{"compound": "monoclinic Pd₃Te₂Se₂", "space_group": "Cm, No. 8", "method": "PET-MAD-S 1.6 (machine-learned potential)", "remark": "doubtful: it includes the strain energy of another functional's geometry", "mixing energy relative to Pd₃Te₄ and Pd₃Se₄ in the R3̄m structure [meV/atom]": -1.651}